formula, symmetry, method, magnetization M [μB/atom]
Ce₃Sn intermetallic, No. 221, WC, 0.6